Computed values

DFT-r2SCAN gives K2NiF4-type ZrBa2O4 (-4.5% biaxial (001) strain at constant perpendicular cell length) a softest optical mode frequency at q = 0 (negative if unstable) of 104.0 1/cm, a mean high-frequency relative permittivity of 4.243, a mean long-wavelength refractive index of 2.060 and an optical birefringence (extraordinary minus ordinary) of 0.015. vdW-DF-cx predicts that TiBiO3 in R-3c, no. 167 (remark: doubtful: it includes the strain energy of another functional's geometry) has an E_form of -2.23 eV/atom. DFT-PBEsol predicts that SnHfO4 in C2/c, no. 15 ((100)-plane biaxial strain: +0.75%) (remark: without LO-TO splitting) has a highest-frequency Γ mode without LO–TO splitting of 704 1/cm. DFT-r2SCAN gives WTiTa in Imma, no. 74 an E_form of -0.01 eV/atom. r2SCAN+D3(BJ) gives In6PAs3Sb2 in P-4m2, no. 115 (remark: doubtful: it includes the strain energy of another functional's geometry) an E_form of -0.28 eV/atom. DFT-HSE06 predicts that BaLaAuS3 in Cmcm has a calculated energy gap of 2.53 eV. MACE-MPA-0 (machine-learned potential) predicts that NiRuMoW in Pmm2, no. 25 has a softest optical mode frequency at q = 0 (negative if unstable) of 64.55 1/cm. DFT-PBEsol predicts that Au2Rb2SeTe in Amm2, no. 38 has an atomic volume of 34.7 A^3/atom.